Simulation summary

## cubic cadmium sulphide (#216), Ru$_\text{i}$ defect
r²SCAN with HSE06 band edges results
remark: a lower state may be missing
zero-phonon transition energy for electron capture by the q = +2 defect: 1.11 eV
d$_{FC}$ (electron capture, initial charge state +2): 0.36 eV
avg. phonon energy (e⁻ capture at q = +2): 25 meV
lower bound to the Huang-Rhys S factor for electron capture at a centre in charge state +2: 14.5
classical activation energy for non-radiative electron capture by a centre of charge +2: 0.38 eV
emission FWHM at 300 K for electron capture in charge state +2: 0.34 eV